DFT results

crystal, system, method, remark, result
"F-substituted AlN(0001) (6.0 NH₂ replaced per nm², top Al initially 75% NH₂-capped and 25% NH₃-capped)", 1.00 nm² supercell, HSE06//r2SCAN+rVV10, the polar slab has an unscreened field, valence band maximum of the slab's upper half relative to vacuum -6.42 eV
"Si0.5Ge0.5(100), with OH on each dimer's Si and H on its Ge, on alternate sides of the row, after replacing 3.3 OH per nm² by Cl", 1.23 nm² supercell, HSE06//r2SCAN+rVV10, one random arrangement of the alloy; r2SCAN+rVV10 missed its lab check on level shifts, "valence band maximum of the slab's upper half relative to vacuum -5.93 eV; lowest empty level of the top half of the slab, measured from vacuum -4.15 eV"